Computed values

When Rb3Na2As4 (No. 12) is calculated with r²SCAN+rVV10, the average volume per atom is 31.4 Å³ per atom.